Compound, Symmetry, Functional, Remark, Alloy formation energy referenced to the P63/mmc phases of cadmium and magnesium [meV atom⁻¹]
CdMg, Amm2, DFT-r2SCAN, doubtful: the cell and its end members may not have kept one structure, -81.71